Calculations on Bi segregant at the Σ11 (332)[1-10] STGB in fcc Cu (replacing Cu at the most open boundary site, coverage of one solute atom per 1.20 nm²) with r2SCAN (remark: this method missed its lab check) yield an E<sub>seg</sub> vs. substitutional solute in bulk Cu (E<sub>seg</sub> < 0: segregation favored) of -1.13 eV.

Calculations on Sc at the coincidence interface of Cu(111) with bcc Ta(110) (one solute atom per 0.78 nm², matched at 14:10 surface cells, rotated by 10.2°, Ta strained by 3.1% and -2.7%) with r2SCAN (remark: not checked against measurements; an idealized interface, with no sites tried inside the Ta) yield a ΔE<sub>seg</sub> for the most stable segregation site, bulk Cu substitutional reference (negative = attractive) of -0.29 eV.

Calculations on Pt at the Cu(111)/TiN(111) coincidence interface with Ti-terminated TiN (areal solute density 1/0.66 nm⁻², commensurate 4:3 surface cells, θ = 30°, ε(TiN) = -2.4%, -2.4%) with r2SCAN (remark: not checked against measurements; an idealized interface, with no sites tried inside the TiN) yield a ΔE<sub>seg</sub> for the most stable segregation site, bulk Cu substitutional reference (negative = attractive) of -0.48 eV.